Calculated properties

Task: estimate the r2SCAN+rVV10 result for the reaction SiH3Cl(g) → SiH3* + Cl* (dissociative adsorption) at two top atoms that face each other across a trough (bare Si and bare Si) on otherwise H-terminated Si(110) (surface supercell of 1.25 nm²).
Answer: Si-Si bond length of the newly formed bond in the product 2.36 angstrom and Cl-Si internuclear distance across the new bond in the optimized product structure 2.09 angstrom